Computed values

| Compound | Space group | Functional | Electron effective mass m* [m0] |
|---|---|---|---|
| LuLi₅F₈ | I-4m2 | DFT (r2SCAN) | 0.73 |